compound, symmetry, system, functional, remark, result
silicon, -, "substitutional Ir (Ir(Si)), global-minimum configuration found for each charge state", DFT-HSE06, the spin is unsure, "relaxation volume in charge state -1 with the Fermi level at the valence band maximum -4.2 Å^3; relaxation volume (charge state -1, electron reservoir at the CBM) -1.4 Å^3; lowest (most negative or least positive) strain derivative of the formation energy among defect orientations, (001) biaxial tension, charge state -1, Fermi level at the valence band maximum -48 meV/%; biaxial strain coefficient of the defect formation energy ((001) plane, tensile positive), highest value over all orientations, charge state -1, Fermi energy at the valence-band edge 73 meV/%; minimum ∂E_form/∂ε over orientations, uniaxial tension along [110] with lateral relaxation, charge state -1, Fermi level at Ev -108 meV/%; maximum strain derivative of the defect formation energy over orientations, uniaxial tension along [110], charge state -1, Fermi level at the VBM 63 meV/%"
IGZO, P2/m, "P atom occupying an O lattice site (P(O)), ordered-cation model, ground-state structure for each q", DD-r2SCAN, not checked against measurements, "relaxation volume in charge state -1 with the Fermi level at the valence band maximum 16.8 Å^3; relaxation volume (charge state -1, electron reservoir at the CBM) 13.1 Å^3; slope of defect formation energy vs. (001) biaxial tensile strain, charge state -1, Fermi level at VBM -169 meV/%; dE^f/dε under [100] uniaxial tension, charge state -1, EF = EV -50 meV/%"